lithium bismuth niobium oxide Li2BiNbO6 [R3, No. 146] / r²SCAN / formation energy from the elements: -2.04 eV/atom
KBa11Mn23BP24 [Cm, No. 8] / r2SCANh / formation energy from the elements: -1.00 eV/atom
Zn3Ga2N4 [P63/mmc] / r²SCAN / formation energy from the elements: -0.23 eV/atom
Th-Ag compound ThAg35 [P-6m2, No. 187] / r²SCAN / formation energy from the elements: 0.03 eV/atom
LiIrTeO6 [P-31c, No. 163] / r²SCAN / formation energy from the elements: -1.12 eV/atom
Sr2BeSiH2 [P63/mmc, No. 194] / r2SCAN+rVV10 / formation energy from the elements: -0.48 eV/atom
copper gallium sulfide Cu2GaS3 [Fdd2, No. 43] / r²SCAN / formation energy from the elements: -0.59 eV/atom
yttrium tungsten oxide Y2W5O2 [I4/mmm, No. 139] / r2SCAN+rVV10 / formation energy from the elements: -1.24 eV/atom